Formula & System & Functional & Remark & ΔH_298 with respect to the isolated reactants [kJ/mol] \\
\hline
the reactant complex of the gas-phase reaction Al(CH3)3 + Si(OH)(NH2)3 → Al(OSi(NH2)3)(CH3)2 + CH4 & singlet; second reactant: a molecular model of a silanol on nitride; surface modeled: silicon nitride & r²SCAN-D4//ωB97X-D3(BJ) & not checked against measurements & -111.8 \\